Calculated properties

Formula  Symmetry  System  Theory  Remark  Result
SiH3N(C(CH3)(NCH(CH3)2))(CH(CH3)2)* dissociation to H* + SiH2N(C(CH3)(NCH(CH3)2))(CH(CH3)2)* over the nickel-terminated (100) facet of δ-Ni2Si (lattice constants b < a < c)  -  -  harmonic transition-state theory on optB88-vdW//rev-vdW-DF2  the same calculation in rev-vdW-DF2 missed its lab check on barriers; it probably has a faster way to split  log10 of the reverse rate constant in s⁻¹ at 300 °C, per site at unit coverages 11.0; log10 of the reactive uptake coefficient per gas-surface collision at T = 300 °C 0.0
amorphous Si3N4 with one added Be atom  -  q = 0, average of the lowest-energy sites of the cells  r2SCAN+rVV10 on r2SCAN geometries  not checked against measurements; a learned potential made the glass; the guest binds to a flaw of the glass in some cells  solution energy relative to bulk Be -0.60 eV; solution energy relative to an isolated Be atom -4.48 eV
tetragonal Mo5Si3  I4/mcm, #140  randomly placed Si vacancies, 6.2 defects per 100 lattice sites, i.e. 17% of the Si sublattice, static lattice, directionally averaged  PBEsol + Kubo-Greenwood  not checked against measurements; may be somewhat high, as the method gives the perfect crystal a resistivity too  ρ_0 91.4 micro-ohm cm; residual resistivity per unit defect concentration 15 μΩ cm per % of sites
overlayer of CO on Si-terminated TiSi(210) (b < c < a setting)  -  0.97 nm² surface supercell  rev-vdW-DF2  not checked against measurements  ΔE_ads per adsorbate (mean, 1.0 nm^-2, negative = exothermic) -1.41 eV; ΔE_ads per adsorbate (mean, 2.1 nm^-2, negative = exothermic) -1.43 eV; ΔE_ads per adsorbate (mean, 4.1 nm^-2, negative = exothermic) -1.36 eV; ΔE_ads per adsorbate (mean, 6.2 nm^-2, negative = exothermic) -1.33 eV; ΔE_ads per adsorbate (mean, 8.2 nm^-2, negative = exothermic) -1.31 eV; ΔE_ads per adsorbate (mean, 9.2 nm^-2, negative = exothermic) -1.24 eV
BHF2* → BHF* + F* on Ir(211)  -  -  RPBE//rev-vdW-DF2  only an estimate, as no saddle converged  saddle-point energy with respect to the gaseous reactant 0.60 eV
orthorhombic TaCoB2  Pnma, #62  r²SCAN geometry, b < a < c setting  DFT-r2SCAN  -  ballistic-limit conductance per cross-sectional area, current crossing the (001) plane 0.268 ×10¹⁵ S/m²; ballistic-limit conductance per cross-sectional area, current crossing the (100) plane 0.216 ×10¹⁵ S/m²; ballistic-limit conductance per cross-sectional area, current crossing the (010) plane 0.256 ×10¹⁵ S/m²; ballistic-limit conductance per cross-sectional area, current crossing the (110) plane 0.258 ×10¹⁵ S/m²; ballistic-limit conductance per cross-sectional area, current crossing the (101) plane 0.250 ×10¹⁵ S/m²; ballistic-limit conductance per cross-sectional area, current crossing the (011) plane 0.262 ×10¹⁵ S/m²
amorphous Al2O3 with 7.2 OH per nm²  -  trimethylaluminium adsorbed on a full inhibitor layer of bis(dimethylamino)dimethylsilane (bound by SiMe2(NMe2)2 + H* → SiC4H12N* + C2H7N; 1.8 per nm²), less one molecule per cell,, 1.11 nm² cell  HSE06-D3(BJ)//r2SCAN+rVV10  not checked against measurements; includes a rearrangement of the surface; one patch of a glass that a learned potential made; the slab has a lower form  molecular ΔE_ads (negative for binding) -1.85 eV
clean Ru(0001) surface  -  reaction MoO2Cl2 → MoOCl2* + O* at a full inhibitor layer of 3-hexyne (bound by hexyne → C6H9* + ½ H2; 3.2 per nm²), 1.57 nm² supercell, gas pressure 10 Pa  transition-state theory on optB88-vdW//r2SCAN+rVV10  not checked against measurements; from a constrained structure, not a true saddle; the inhibitors move aside, over an unknown barrier; the top may be a constrained point on the way into the layer; with estimated vibrations  Arrhenius activation energy of the reaction from the adsorbed state at 400 °C 1.12 eV; log10 of the rate constant from the adsorbed state in s⁻¹ at 400 °C 4.2; common logarithm of the rate coefficient for the reverse process (per second) at 400 °C 6.4; log10 of the forward turnover frequency in s⁻¹ at 400 °C, neglecting the reverse reaction -3.7